| Compound | Space group | Method | Result |
|---|---|---|---|
| MoSn3S8 | R-3m | PET-OMat-S (machine-learned potential) | ΔHf -0.38 eV per atom |
| TiReS2Se2 | P-6m2 | vdW-DF | net magnetization 0.12 μ_B/atom |